alpha-Al2O3 (space group R-3c), La on Al's site next to a vacancy of O, charge +2; r²SCAN; Bader charge of O (mean over 2 atoms 3.6 Å from the defect's centre) -1.67 e; Bader charge of O (one atom 3.7 Å from the defect's centre, the lower in value of 2 sorts there) -1.69 e; Bader charge of O (one atom 3.7 Å from the defect's centre, the higher in value of 2 sorts there) -1.58 e; Bader charge of O (one atom 3.8 Å from the defect's centre) -1.70 e; Bader charge of O (one atom 3.9 Å from the defect's centre) -1.66 e; Bader charge of Al (one atom 4.3 Å from the defect's centre) 2.50 e
bare MgO(100), surface O atom (bonded to 4 Mg, and to Zr of the adsorbate; 0.4 Å above the adsorbate-free surface's top heavy atom) beside intact adsorbed Zr(NMe2)4, coverage 0.71 per nm²; r²SCAN on r²SCAN+rVV10 geometries; Bader charge of O (ground state) -1.61 e; Bader charge of O (with the core hole, counting its charge) -0.94 e
ZrHfO4 (space group Pc, monoclinic), defect pair of a C dopant on an O site and a Sr dopant on a Hf site (CO–SrHf), -2 charge state, polar o-phase, Hf and Zr ordered on alternate (001) planes, O site with O–Hf = 2.12–2.24 Å (×2) and O–Zr = 2.15–2.26 Å (×2); r²SCAN; Bader charge of O (mean over 2 atoms 2.4 Å from the defect's centre) -1.33 e; Bader charge of Hf (one atom 2.6 Å from the defect's centre) 2.48 e; Bader charge of Zr (one atom 2.6 Å from the defect's centre) 2.47 e; Bader charge of O (one atom 2.7 Å from the defect's centre) -1.30 e; Bader charge of O (one atom 2.8 Å from the defect's centre, the lower in value of 2 sorts there) -1.35 e; Bader charge of O (one atom 2.8 Å from the defect's centre, the higher in value of 2 sorts there) -1.21 e
hydroxylated h-La2O3(0001) with 10.0 OH nm⁻², O atom (in C4H13HfN2O; bonded to H and Hf; accepting an H bond from O) of the adsorbed product of the step O-Hf(NMe2)3* + H2O → O-Hf(NMe2)2(OH)* + HNMe2 (earlier: Hf(NMe2)4 binds at O-H and loses NMe2 as HNMe2), adsorbate coverage of 0.83 per nm²; r²SCAN on r²SCAN+rVV10 geometries (remark: one of several forms of this termination; the surface is metastable, as it has a lower form; the product may have lower forms; a little less sure, as it converged slowly); Bader charge of O (with the core hole, counting its charge) -0.81 e; adsorbate's gain of Bader electrons with the core hole (which overstates the charge transfer) 0.19
low-cristobalite SiO2 (101) facet terminated by single silanols at 4.9/nm², surface O atom (bonded to Si, and to Cu of the adsorbate; 0.2 Å below the adsorbate-free surface's top heavy atom) beside the adsorbed product of the step O-H* + Cu(acac)2 → O-Cu(acac)* + Hacac, adsorbate coverage of 0.61 per nm²; r²SCAN on r²SCAN+rVV10 geometries (remark: the product may have lower forms); Bader charge of O (ground state) -1.43 e; Bader charge of O (with the core hole, counting its charge) -0.82 e
clean monoclinic HfO2(-111) slab, surface O atom (bonded to 2 Hf, and to Sn of the adsorbate; 0.1 Å above the adsorbate-free surface's top heavy atom) beside intact adsorbed Sn(NMe2)4, adsorbate coverage of 0.76 per nm²; r²SCAN on r²SCAN+rVV10 geometries; Bader charge of O (ground state) -1.29 e; Bader charge of O (with the core hole, counting its charge) -0.80 e
β-Ga2O3 (space group C2/m), C on O's site next to Hf on Ga's site, charge -1, on the Ga site with 6 O at 1.94 to 2.08 Å and the O site with 4 Ga at 1.87 to 2.08 Å; r²SCAN; Bader charge of O (one atom 2.2 Å from the defect's centre) -1.31 e; Bader charge of Ga (one atom 2.3 Å from the defect's centre) 1.81 e; Bader charge of O (one atom 2.3 Å from the defect's centre) -1.34 e; Bader charge of Ga (one atom 2.4 Å from the defect's centre) 1.76 e; Bader charge of O (one atom 2.4 Å from the defect's centre) -1.32 e; Bader charge of O (one atom 2.5 Å from the defect's centre) -1.33 e
clean monoclinic ZrO2(-111) slab, O atom (bonded to H and C, and to Zr of the surface; donating an H bond to O) of intact adsorbed EtCOOH, adsorbate coverage of 0.75 per nm²; r²SCAN on r²SCAN+rVV10 geometries (remark: at best metastable, as a reacted form is lower; a bond of the surface opens); Bader charge of O (ground state) -1.22 e; Bader charge of O (with the core hole, counting its charge) -0.79 e; adsorbate's gain of Bader electrons with the core hole (which overstates the charge transfer) 0.30
clean anatase-TiO2(101) slab, O atom (bonded to C, and to Ti of the surface) of intact adsorbed CF3COOH, adsorbate coverage of 0.86 per nm²; r²SCAN on r²SCAN+rVV10 geometries; Bader charge of O (ground state) -1.23 e; Bader charge of O (with the core hole, counting its charge) -0.71 e; adsorbate's gain of Bader electrons with the core hole (which overstates the charge transfer) 0.17
α-quartz GeO2 (space group P3121, trigonal), defect pair of a Si dopant on a Ge site and a Si dopant on a Ge site (SiGe–SiGe), charge state 0; r²SCAN; Bader charge of O (one atom 0.6 Å from the defect's centre) -1.62 e; Bader charge of O (one atom 2.1 Å from the defect's centre) -1.45 e; Bader charge of O (one atom 2.3 Å from the defect's centre) -1.45 e; Bader charge of O (one atom 2.6 Å from the defect's centre) -1.45 e; Bader charge of O (one atom 2.7 Å from the defect's centre) -1.45 e; Bader charge of O (mean over 2 atoms 2.8 Å from the defect's centre) -1.45 e
ZrSiO4 (space group I41/amd), F on O's site next to P on Si's site, charge 0, atom: O with 1 P at 1.57 Å and 2 Zr at 2.24 to 2.27 Å, 1.6 Å from the defect; r²SCAN; Bader charge of O (ground state) -1.47 e; change in the Bader charge of O (from the perfect crystal) 0.01 e